At the HSE06 level, F on O's site in amorphous InGaZnO4 (cooled at 270 K/ps) (at an O site originally bonded to Ga at 1.82 Å, In at 2.14 Å, In at 2.32 Å) (remark: a learned potential made the glass; not checked against measurements; one site in one model) shows a transition level below conduction band (+1/-1) of -0.74 eV.